Computed values

| Formula | Space group | System | Theory | Result |
|---|---|---|---|---|
| Pt3Cu16Au2Zn3 | P1 | middle pair | r²SCAN+SOC | N(E) within ~0.4 eV of E_F 0.337 states/eV per atom |
| ordered In0.6Al0.4P | C2/m | Cd on the Al site (CdAl), 1 in 6 | PBEsol | N(E) within ~0.4 eV of E_F 0.446 states/eV per atom |
| B2 La3 N4 | Immm | O on the N site (ON), 1 in 16 | PBEsol | N(E) within ~0.4 eV of E_F 0.159 states/eV per atom |
| Mg1 Ru6 V5 | Immm | - | r²SCAN+rVV10 | N(E) within ~0.4 eV of E_F 1.058 states/eV per atom |
| In1 Mg2 Nb1 | P4/mmm | neutral vacancy on the In sublattice (VIn), 32-atom cell | AM05 | N(E) within ~0.4 eV of E_F 0.491 states/eV per atom |
| Ba2 F2 Fe2 O1 Se2 | I4/mmm | neutral Fe self-interstitial (Fe_i), 36-atom cell | PBEsol | N(E) within ~0.4 eV of E_F 0.448 states/eV per atom; spin polarization near the Fermi level -59.73 %; total spin magnetic moment of the cell 33.83 μ_B; maximum local spin moment 3.218 μ_B |
| rhombohedral Sb | R-3m | substitutional Sc impurity (ScSb), 6.25% Sc | PBEsol | N(E) within ~0.4 eV of E_F 0.249 states/eV per atom |
| Ba2Ti2O5 | P4/mmm | neutral Ba-on-Ti antisite, 36-atom cell | r2SCAN | N(E) within ~0.4 eV of E_F 0.323 states/eV per atom |